[RPBE//r2SCAN+rVV10] amorphous SiO2 slab terminated with OH at an areal density of 4.1 nm⁻², etch step (*O)2SiF2 + PF3(g) → (*O)SiF3 + *OPF2 (PF3 breaking the Si-O back bond; once the site has reacted with 1 HF), at the Si atom initially bonded to two F (1.57, 1.58 Å) and two O (1.60, 1.61 Å), 1.61 Å bond cleaved, 1.45 nm² surface cell (remark: r2SCAN+rVV10 missed its lab check on barriers; one patch of a glass that a learned potential made; one site of one small amorphous model; the surface is metastable, as it has a lower form): activation barrier relative to the adsorbed reactants = 2.30 eV, transition-state energy relative to the separated reactants = 2.38 eV, back-reaction barrier = 2.20 eV, effective barrier (largest energy rise from an earlier to a later state along the pathway) = 2.38 eV
[r2SCAN with HSE06 band edges + a polaron self-interaction correction] 4H-SiC, Be at the Si position (BeSi), at the 2b Wyckoff position with 4 C nearest neighbours, average distance 1.89 Å (remark: a lower state may be missing; may be too deep; the host's gap may be too narrow): charge-state transition level (-1/-2) referenced to the VBM = 1.24 eV, charge-state transition level (-1/-2) under the CBM = 1.90 eV; vs measured: SiC (6H, P63mc): defect level above the valence band 0.6 eV (for Be, acceptor, second of two levels, p-type, Hall effect); SiC (phase not stated): defect level above the valence band 0.42 eV (for Be, Hall mobility, acceptor, one of two levels of double acceptor, simplified analysis, Hall measurements)
[r²SCAN] NiAl grain boundary (CsCl prototype, asymmetric tilt, rotation axis [110], rotation angle 55.9°, GB planes (-1 1 11)/(-7 7 5)) (remark: not checked against measurements): γ_GB = 1.08 J m-2
[DD-r2SCAN] anatase TiO2, N–N defect pair (NO–NO), most stable geometry for each charge state (remark: not checked against measurements): min eig(P_ij), elastic dipole tensor, q = +4, E_F − E_VBM = 0 (positive for expansion) = 19.2 eV, middle of the three eigenvalues of the elastic dipole P, charge state q = +4, Fermi level pinned at the VBM, P > 0 for expansion = 22.4 eV, highest elastic dipole principal value for the defect with charge +4, Fermi level at the top of the valence band (expansion positive) = 27.4 eV
[DD-PBE0] N on O's site in amorphous In-Ga-Zn oxide (In:Ga:Zn = 3:1:2), Fermi level at the conduction band minimum, against ½N2 and ½O2 (remark: a learned potential made the glass; not checked against measurements, and a related check on crystals missed): σ of the defect formation energy E^f over all sampled sites for q = +1 = 0.49 eV, σ of the defect formation energy E^f over all sampled sites for q = -1 = 0.48 eV
[HSE06-D3(BJ)//r2SCAN+rVV10] Cu2O(100) with bridging OH at an areal density of 5.6/nm², standing in for copper's native oxide, bis(ethylcyclopentadienyl)ruthenium adsorbed on a full inhibitor layer of butanethiol (bound by BuSH + OH* → C4H9S* + H2O; 5.6 per nm²), less one molecule per cell,, in-plane cell area 1.43 nm² (remark: not checked against measurements): non-dissociative adsorption energy (negative if bound) = -0.67 eV
[r2SCAN+rVV10] Pca2_1 HfO2 (001) slab in vacuum (4 cation layers), polar axis ∥ c, H2O adsorbed on both sides (2 per side per 26 Å² cell), the positive side losing 1 H⁺ per cell to the negative side (remark: not checked against measurements): percentage change from bulk in the separation of cation layers 1 and 2 (labelled from the positively polarised face) = -0.2 %, percentage change from bulk in the separation of cation layers 2 and 3 (labelled from the positively polarised face) = -0.2 %, percentage change from bulk in the separation of cation layers 3 and 4 (labelled from the positively polarised face) = -0.6 %
[CCSD(T)//ωB97X-D3(BJ)] reaction ReOBr(g) → ReO(g) + Br(g) (remark: not checked against measurements; some of this molecule's thresholds have a large triples correction; a ground state's spin is unsure; lacks the spin-orbit correction): bond strength (BDE, 0 K) = 4.00 eV